Computed values

crystal	system	functional	remark	standard Gibbs free energy change at 25 °C [kJ/mol]
the aqueous conversion of [WO2(H2SiO4)(H3SiO4)(OH)(H2O)]²⁻ (distorted octahedral, singlet, ligand bound by 2 O, protonated at O ×5) to [WO3(H3SiO4)2]²⁻ (trigonal bipyramidal, singlet, ligand bound by 2 O, protonated at O ×6)	balanced by liquid water; ligand, in any protonation state: silicate	LC-ωPBE-D3(BJ)/SMD//B3LYP-D4 with no outer waters	not checked against measurements	-6.7
the aqueous conversion of [Mo(C2O4)(OH)2(H2O)2] (distorted octahedral, triplet, ligand bound by 2 carboxyl O) to [MoO(C2O4)(H2O)2] (square pyramidal, singlet, ligand bound by 2 carboxyl O)	balanced by liquid water; ligand, in any protonation state: oxalate	PBE0-D3(BJ)/SMD//B3LYP-D4 with no outer waters	not checked against measurements	16.0
aqueous conversion of [Ge(C2H4O2)(OH)3]⁻ (trigonal bipyramidal, singlet, ligand bound by 2 alcohol O) to [Ge(C2H5O2)(OH)4]⁻ (trigonal bipyramidal, singlet, ligand bound by 1 alcohol O, protonated at alcohol O)	balanced by liquid water; ligand, in any protonation state: ethylene glycol	LC-ωPBE-D3(BJ)/SMD//B3LYP-D4 with no outer waters	not checked against measurements	29.7
aqueous conversion of [Ca(C3H3O4)(H2O)6]⁺ (dodecahedral, singlet, ligand bound by 2 carboxyl O, protonated at carboxyl O) to [Ca(C3H3O4)(H2O)7]⁺ (dodecahedral, singlet, ligand bound by 1 carboxyl O, protonated at carboxyl O)	balanced by liquid water; ligand, in any protonation state: malonate	ωB97M-V/SMD//B3LYP-D4 with no outer waters	not checked against measurements	28.7
the aqueous conversion of [Sn(NH2OH)2(H2O)2]²⁺ (distorted seesaw, singlet, ligand bound by 2 O on N, protonated at amine N ×2) to [Sn(NH2OH)2(H2O)]²⁺ (trigonal pyramidal, singlet, ligand bound by 2 O on N, protonated at amine N ×2)	balanced by liquid water; ligand, in any protonation state: hydroxylamine	ωB97M-V/SMD//B3LYP-D4 with no outer waters	not checked against measurements	3.6
aqueous conversion of [Cu(NH2OH)3]⁺ (trigonal planar, singlet, ligand bound by 3 amine N, protonated at O on N ×3) to [Cu(NH2OH)3]⁺ (T-shaped, singlet, ligand bound by 1 O on N and 2 amine N, protonated at O on N ×2 and amine N)	ligand, in any protonation state: hydroxylamine	ωB97M-V/SMD//B3LYP-D4 with no outer waters	not checked against measurements	7.8
aqueous conversion of [Pt(C10H12N2O8)]²⁻ (square planar, singlet, ligand bound by 2 amine N and 2 carboxyl O) to [Pt(C10H12N2O8)(H2O)]²⁻ (square planar, singlet, ligand bound by 2 amine N and 1 carboxyl O)	balanced by liquid water; ligand, in any protonation state: ethylenediaminetetraacetate	r2SCAN-D4/SMD//B3LYP-D4 with no outer waters	not checked against measurements	21.9
aqueous conversion of [WO3(C2H4NO2)2]²⁻ (distorted octahedral, singlet, ligand bound by 2 amine N and 1 carboxyl O) to [WO2(C2H4NO2)2(OH)2]²⁻ (octahedral, singlet, ligand bound by 2 amine N)	balanced by liquid water; ligand, in any protonation state: glycinate	ωB97M-V/SMD//B3LYP-D4 with no outer waters	not checked against measurements	31.9
aqueous conversion of [Sn(C2H6O7P2)(OH)(H2O)]⁻ (distorted seesaw, singlet, ligand bound by 2 phosphoryl O, protonated at alcohol O and phosphoryl O ×2) to [Sn(C2H6O7P2)(OH)]⁻ (trigonal pyramidal, singlet, ligand bound by 2 phosphoryl O, protonated at alcohol O and phosphoryl O ×2)	balanced by liquid water; ligand, in any protonation state: 1-hydroxyethane-1,1-diphosphonate	PBE0-D3(BJ)/SMD//B3LYP-D4 with no outer waters	not checked against measurements	-6.2
the aqueous conversion of [Ge(C6H5O3)(OH)4]⁻ (octahedral, singlet, ligand bound by 1 carbonyl O and 1 phenolic O) to [Ge(C6H5O3)(OH)4]⁻ (trigonal bipyramidal, singlet, ligand bound by 1 phenolic O)	ligand, in any protonation state: maltolate	PBE0-D3(BJ)/SMD//B3LYP-D4 with no outer waters	not checked against measurements	5.2
aqueous conversion of [Te(H3SiO4)(OH)3] (seesaw, singlet, ligand bound by 1 O, protonated at O ×3) to [TeO(H3SiO4)(OH)(H2O)2] (square pyramidal, singlet, ligand bound by 1 O, protonated at O ×3)	balanced by liquid water; ligand, in any protonation state: silicate	PBE0-D3(BJ)/SMD//B3LYP-D4 with no outer waters	not checked against measurements	15.6
aqueous conversion of [WO2(C7H4O3)(OH)2]²⁻ (distorted octahedral, singlet, ligand bound by 1 carboxyl O and 1 phenolic O) to [WO3(C7H4O3)]²⁻ (trigonal bipyramidal, singlet, ligand bound by 1 carboxyl O and 1 phenolic O)	balanced by liquid water; ligand, in any protonation state: salicylate	PBE0-D3(BJ)/SMD//B3LYP-D4 with no outer waters	not checked against measurements	-0.4
aqueous conversion of [HfF4(H2O)4] (dodecahedral, singlet) to [HfF4(H2O)2] (octahedral, singlet)	reaction balanced with liquid water	ωB97M-V/SMD//B3LYP-D4 with 12 explicit outer waters and a learned potential's vibrations	not checked against measurements; unsure by about 10 kJ/mol	8.0
aqueous conversion of [Hf(C4H2O4)(OH)2(H2O)5] (dodecahedral, singlet, ligand bound by 1 carboxyl O) to [Hf(C4H2O4)(OH)2(H2O)3] (capped trigonal prismatic, singlet, ligand bound by 2 carboxyl O)	balanced by liquid water; ligand, in any protonation state: maleate	PBE0-D3(BJ)/SMD//B3LYP-D4 with no outer waters	not checked against measurements	-19.2
aqueous conversion of [Sc(C2HO4)(H2O)5]²⁺ (capped trigonal prismatic, singlet, ligand bound by 2 carboxyl O, protonated at carboxyl O) to [Sc(C2HO4)(H2O)7]²⁺ (square antiprismatic, singlet, ligand bound by 1 carboxyl O, protonated at carboxyl O)	balanced by liquid water; ligand, in any protonation state: oxalate	ωB97M-V/SMD//B3LYP-D4 with 12 explicit outer waters and a learned potential's vibrations	not checked against measurements; unsure by about 10 kJ/mol	35.0
the aqueous conversion of [Ge(C2O4)(H2O)] (distorted trigonal pyramidal, singlet, ligand bound by 2 carboxyl O) to [Ge(C2O4)(H2O)2] (seesaw, singlet, ligand bound by 2 carboxyl O)	balanced by liquid water; ligand, in any protonation state: oxalate	ωB97M-V/SMD//B3LYP-D4 with no outer waters	not checked against measurements	7.0
aqueous conversion of [Ru(C2O4)(OH)(H2O)3]⁻ (octahedral, singlet, ligand bound by 2 carboxyl O) to [Ru(C2O4)(OH)(H2O)4]⁻ (octahedral, singlet, ligand bound by 1 carboxyl O)	balanced by liquid water; ligand, in any protonation state: oxalate	r2SCAN-D4/SMD//B3LYP-D4 with no outer waters	not checked against measurements	30.5
aqueous conversion of [LaBr(H2O)7]²⁺ (square antiprismatic, singlet) to [LaBr(H2O)6]²⁺ (capped octahedral, singlet)	reaction balanced with liquid water	r2SCAN-D4/SMD//B3LYP-D4 with no outer waters	not checked against measurements	5.5
the aqueous conversion of [Fe(C5H8NO4)(OH)(H2O)3]⁺ (octahedral, sextet, ligand bound by 1 amine N and 1 carboxyl O, protonated at carboxyl O) to [Fe(C5H8NO4)(OH)(H2O)4]⁺ (octahedral, sextet, ligand bound by 1 carboxyl O, protonated at amine N)	balanced by liquid water; ligand, in any protonation state: L-glutamate	ωB97M-V/SMD//B3LYP-D4 with 12 explicit outer waters and a learned potential's vibrations	not checked against measurements; unsure by about 10 kJ/mol	16.0
the aqueous conversion of [Ru(C10H13N2O8)(H2O)] (octahedral, doublet, ligand bound by 2 amine N and 3 carboxyl O, protonated at carboxyl O) to [Ru(C10H13N2O8)] (octahedral, doublet, ligand bound by 2 amine N and 4 carboxyl O, protonated at carboxyl O)	balanced by liquid water; ligand, in any protonation state: ethylenediaminetetraacetate	LC-ωPBE-D3(BJ)/SMD//B3LYP-D4 with no outer waters	not checked against measurements	9.5
aqueous conversion of [Mg(H3SiO4)(OH)(H2O)4] (octahedral, singlet, ligand bound by 1 O, protonated at O ×3) to [Mg(H3SiO4)(OH)(H2O)3] (trigonal bipyramidal, singlet, ligand bound by 1 O, protonated at O ×3)	balanced by liquid water; ligand, in any protonation state: silicate	LC-ωPBE-D3(BJ)/SMD//B3LYP-D4 with no outer waters	not checked against measurements	-0.8
aqueous conversion of [Sc(C2H4NO2)2(H2O)3]⁺ (capped octahedral, singlet, ligand bound by 2 amine N and 2 carboxyl O) to [Sc(C2H4NO2)2(H2O)4]⁺ (dodecahedral, singlet, ligand bound by 2 amine N and 2 carboxyl O)	balanced by liquid water; ligand, in any protonation state: glycinate	r2SCAN-D4/SMD//B3LYP-D4 with no outer waters	not checked against measurements	7.2
aqueous conversion of [Fe(C3H2O4)2(H2O)2]²⁻ (octahedral, quintet, ligand bound by 4 carboxyl O) to [Fe(C3H2O4)2]²⁻ (tetrahedral, quintet, ligand bound by 4 carboxyl O)	balanced by liquid water; ligand, in any protonation state: malonate	ωB97M-V/SMD//B3LYP-D4 with no outer waters	not checked against measurements	19.7
aqueous conversion of [Ce(H2NSO3)(H2O)8]²⁺ (tricapped trigonal prismatic, doublet, ligand bound by 1 sulfuryl O) to [Ce(H2NSO3)(H2O)7]²⁺ (dodecahedral, doublet, ligand bound by 1 sulfuryl O)	balanced by liquid water; ligand, in any protonation state: sulfamate	ωB97M-V/SMD//B3LYP-D4 with no outer waters	not checked against measurements	1.1
the aqueous conversion of [CeCl2(OH)(H2O)4]⁺ (pentagonal bipyramidal, singlet) to [CeCl2(OH)(H2O)3]⁺ (octahedral, singlet)	balanced by liquid water	PBE0-D3(BJ)/SMD//B3LYP-D4 with no outer waters	not checked against measurements	14.0
aqueous conversion of [Sn(NH2OH)(OH)(H2O)2]⁺ (distorted seesaw, singlet, ligand bound by 1 O on N, protonated at amine N) to [Sn(NH2OH)(OH)(H2O)2]⁺ (seesaw, singlet, ligand bound by 1 amine N, protonated at O on N)	ligand, in any protonation state: hydroxylamine	r2SCAN-D4/SMD//B3LYP-D4 with no outer waters	not checked against measurements	3.1
the aqueous conversion of [Sn(H2PO4)2(OH)2(H2O)2] (octahedral, singlet, ligand bound by 2 phosphoryl O, protonated at phosphoryl O ×4) to [Sn(H2PO4)(H3PO4)(OH)3(H2O)] (octahedral, singlet, ligand bound by 2 phosphoryl O, protonated at phosphoryl O ×5)	balanced by liquid water; ligand, in any protonation state: phosphate	ωB97M-V/SMD//B3LYP-D4 with 12 explicit outer waters and a learned potential's vibrations	not checked against measurements; unsure by about 10 kJ/mol	10.0
aqueous conversion of [Ge(C7H5O3)(OH)3(H2O)] (trigonal bipyramidal, singlet, ligand bound by 1 carboxyl O, protonated at phenolic O) to [Ge(C7H5O3)(OH)3] (tetrahedral, singlet, ligand bound by 1 carboxyl O, protonated at phenolic O)	balanced by liquid water; ligand, in any protonation state: salicylate	ωB97M-V/SMD//B3LYP-D4 with 12 explicit outer waters and a learned potential's vibrations	not checked against measurements; unsure by about 10 kJ/mol	8.0
aqueous conversion of [Sn(HPO4)(OH)3(H2O)2]⁻ (octahedral, singlet, ligand bound by 1 phosphoryl O, protonated at phosphoryl O) to [Sn(H2PO4)(OH)4(H2O)]⁻ (octahedral, singlet, ligand bound by 1 phosphoryl O, protonated at phosphoryl O ×2)	balanced by liquid water; ligand, in any protonation state: phosphate	r2SCAN-D4/SMD//B3LYP-D4 with no outer waters	not checked against measurements	-1.8
aqueous conversion of [Pb(H2PO4)2(H2O)3] (roughly square pyramidal, singlet, ligand bound by 2 phosphoryl O, protonated at phosphoryl O ×4) to [Pb(H2PO4)2(H2O)2] (seesaw, singlet, ligand bound by 2 phosphoryl O, protonated at phosphoryl O ×4)	balanced by liquid water; ligand, in any protonation state: phosphate	ωB97M-V/SMD//B3LYP-D4 with no outer waters	not checked against measurements	-11.5
aqueous conversion of [TiO(H3SiO4)2(OH)2]²⁻ (distorted square pyramidal, singlet, ligand bound by 2 O, protonated at O ×6) to [TiO(H2SiO4)(H3SiO4)(OH)]²⁻ (tetrahedral, singlet, ligand bound by 2 O, protonated at O ×5)	balanced by liquid water; ligand, in any protonation state: silicate	PBE0-D3(BJ)/SMD//B3LYP-D4 with no outer waters	not checked against measurements	-8.8
aqueous conversion of [Cu(NH2OH)3(H2O)3]²⁺ (octahedral, doublet, ligand bound by 1 O on N and 2 amine N, protonated at O on N ×2 and amine N) to [Cu(NH2OH)3(H2O)2]²⁺ (square pyramidal, doublet, ligand bound by 2 O on N and 1 amine N, protonated at O on N and amine N ×2)	balanced by liquid water; ligand, in any protonation state: hydroxylamine	PBE0-D3(BJ)/SMD//B3LYP-D4 with no outer waters	not checked against measurements	4.2